DFT results

The recoil ejection of Cl from the surface of Si(111), with one H on each top Si atom, then modified (added HCl: 0.9 per nm²) (kick along the outward normal to the Cl atom, which has 1 Cl-Si bond to the surface and lies 0.15 Å below the highest atom, 1.15 nm² cell at 0 K, one trajectory after a recoil of 4.902 eV) was studied in r²SCAN molecular dynamics, where its Cl rise (t = 10.28 fs) equals 0.51 Å, its Cl rise (t = 22.81 fs) equals 1.04 Å, its Cl rise (t = 38.21 fs) equals 1.56 Å, its Cl rise (t = 55.81 fs) equals 2.02 Å and its Cl rise (t = 80.01 fs) equals 2.53 Å.